Computed values

C impurity atom in an interstitial site of the asymmetric 33.6° Σ33 (-2 -13 5)/(-3 -3 2) GB in bcc Mo, site ranked 72 of 76 from the most stable by a learned potential, 0.72 solute atoms per nm² by r2SCAN (remark: not checked against measurements) -> segregation energy relative to the most stable bulk Mo site (negative = bound) 0.01 eV